First-principles data

| Formula | Case | Method | Remark | Overall ESR hyperfine broadening from In, Ga and H nuclei (standard deviation σ) [mT] | Residual In, Ga and H hyperfine-induced ESR width without the dominant nucleus (SD of the full spectrum about its centre) [mT] | Normalized participation ratio of the spin density (~170-atom cell) |
|---|---|---|---|---|---|---|
| amorphous InGaZnO₄ cooled from the melt at 3 K/ps | O vacancy (charge +1; the missing O was bonded to 3 Ga; nearest metals Ga at 1.8 Å, Ga at 2.0 Å, Ga at 2.4 Å, Ga at 2.8 Å and Zn at 3.4 Å) | HSE06 on r2SCAN geometries | not checked against measurements; a learned potential made the glass; this form is never the stable one in HSE06 | 62.3 | 9.3 | 0.043 |